First-principles data

otherwise clean Si0.75Ge0.25(001)-2×1, loss peak (mostly the Si-H stretch of SiH bonded to three Si) in the infrared difference spectrum (after less before, reacting groups only, field normal to the surface, 20 cm-1 line width) of the step H* + H* → H2(g) (at the two atoms of one dimer (Si-H and Si-H)), 2.4 nm² cell by r²SCAN+rVV10 (remark: not checked against measurements; the product may have lower forms) -> loss of infrared intensity per cell, expressed as that of a single line of equal height 25 km/mol
elementary step Si3H8* → SiH3SiHSiH3* + H* on the Ni/Si-terminated NiSi(111) surface precovered by 0.6 iPr-dad nm⁻², 1.54 nm² cell, iPr-dad: 1,4-diisopropyl-1,4-diazabutadiene by optB88-vdW//rev-vdW-DF2 (remark: the same calculation in rev-vdW-DF2 missed its lab check on clean surfaces' barriers; getting through the layer probably has a higher barrier; no saddle, as the path falls straight to the products) -> energy at the proposed path's maximum minus that of the non-interacting adsorbed products 1.45 eV, maximum energy along the proposed reaction path, relative to the gas-phase reactant -0.64 eV
non-polar orthorhombic (Pbcn) Hf0.5Zr0.5O2 with S on 1.56% of the anion sites, stress-free, one quasi-random Hf16Zr16O63S cell by r²SCAN+rVV10 (remark: not checked against measurements) -> shortest axis of the pseudocubic unit cell 4.980 Å, middle pseudocubic lattice parameter 5.211 Å, longest pseudocubic lattice parameter 5.684 Å
sapphire (Al2O3), Ge-C pair (Ge_Al–C_O), charge +1, spin 1, about C1 symmetry, nucleus: Al with 5 O at 1.84 to 1.97 Å and 1 C at 1.98 Å, 1.98 Å from the atom with the most spin by HSE06 (remark: the isotropic part lacks core polarization) -> principal ²⁷Al hyperfine coupling of smallest magnitude 12.2 MHz, aluminum-27 A-tensor principal value ranked second by magnitude 12.5 MHz, largest-magnitude principal value of the ²⁷Al hyperfine tensor 27.9 MHz
the aqueous cleavage of the Si-C bond of SiF3-C2H5 (a cluster model of a low-k film, as made or after a plasma) by HF, 3 further explicit waters, etchant at 1 mol/L, associative path by ωB97M-V/SMD//B3LYP-D4 (remark: this method missed its lab check) -> Gibbs free energy barrier at 25 °C (largest rise from the reactants or any preceding minimum) 136.5 kJ/mol, log10 of the Eyring rate constant per bond (s⁻¹) at 25 °C and 1 M etchant -11.1, log k2 (Eyring, per bond, k2 in M⁻¹ s⁻¹, 25 °C, infinite dilution) -11.1
monoclinic HfO2 (P21/c), vacancy-S pair (V_O–S_O), charge +1, spin 1/2, on the O site with 3 Hf at a mean 2.08 Å and the O site with 3 Hf at a mean 2.08 Å, about C1 symmetry, nucleus: Hf with 7 O at 2.04 to 2.24 Å, 3.47 Å from the atom with the most spin by r²SCAN on HSE06 geometries (remark: hardly checked against measurements for such a metal; the orbital term is left out, and may be large; the isotropic part lacks core polarization) -> ¹⁷⁷Hf Fermi contact hyperfine interaction 12.7 MHz, dipolar ¹⁷⁷Hf hyperfine coupling constant T (A∥ = a_iso + 2T) 0.45 MHz
Si (Fd-3m), Se on Si's site at the perfect 60° dislocation, Burgers vector 1/2⟨110⟩, line along ⟨110⟩, glide plane (111), core structure: glide set, with a 5/7 ring and its core atoms paired along the line, one defect per 15.4 Å of line by dielectric-dependent r²SCAN hybrid on r²SCAN geometries (remark: the same calculation in r2SCAN missed its lab check) -> segregation energy from the bulk (charge state +1) to the dislocation core (charge state 0), Fermi level at mid-gap, sign chosen so that positive means attraction 1.36 eV
CdTe (F-43m), in uniaxial strain normal to (110), lateral lattice held by HSE06 on r²SCAN geometries (remark: past the first instability in r2SCAN; on a coarse k-mesh that may miss the band edges) -> band-gap energy at the highest point of the r2SCAN stress–strain curve 0.98 eV
otherwise clean Ge(001)-2×1, strained by +1.5% in its plane, reaction SiH3* → SiH2* + H* (decomposition of an adsorbed fragment; the group's H moves to a surface Ge atom that is three or more bonds from its site, and its Si atom bonds to a surface Ge atom that is two bonds from its site) at the two atoms of one dimer (Ge-SiH3 and Ge-H), 2.64 nm² cell by r²SCAN+rVV10 (remark: not checked against measurements) -> reaction energy for forming the product at the most favourable site found -0.19 eV
O-terminated TiN(111) (1 ML of O on the sites of the next N layer, with H on one third of the O atoms), adsorbed product of the step O-H* + Si2Cl6 → O-Si(SiCl3)Cl2* + HCl (SiCl3 = trichlorosilyl), coverage 1.08 per nm² by r²SCAN on r²SCAN+rVV10 geometries (remark: an idealized termination; the product may have lower forms) -> work function of the adsorbate-covered surface 4.47 eV
slab of Pca2_1 Hf0.5Zr0.5O2(111) in contact on both sides with the (111) surface of short-circuited rhodium electrodes, 6 cation planes thick, ordered alloy, fcc Rh strained to fit the film, abrupt single-domain model, polarization counted from cubic fluorite, with 1/2 N added for each outermost cation at its top interface, polarized toward the top interface by PBEsol on r²SCAN+rVV10 geometries (remark: not checked against measurements) -> n-type Schottky barrier shift at the top interface with respect to the stoichiometric case 0.14 eV
polar orthorhombic (Pca21) Hf0.5Zr0.5O2 with Ca on 6.25% of the cation sites and compensating vacancies on 3.12% of the O sites, clamped to the polar phase's (111) plane at 0% biaxial strain, in its own lowest orientation, one quasi-random Hf15Zr15Ca2O62 cell by r²SCAN+rVV10 -> ECN(O) 3.4, average bond length of O 2.136 Å